{"compound": "low-density amorphous structure of InGaZnO4 at 5.53 grams per cubic centimetre", "system": "O atom (bonded to 1 In and 3 Zn; 2.77 Å from the defect) at an O vacancy (charge 0; the missing O was bonded to 2 Ga and 3 Zn; nearest metals Zn at 1.7 Å, Ga at 1.7 Å, Ga at 2.3 Å, Zn at 2.4 Å and Zn at 2.5 Å)", "method": "HSE06 on r2SCAN geometries", "remark": "such values missed their lab check; a learned potential made the glass", "oxygen-17 quadrupolar coupling C_Q [MHz]": 1.96}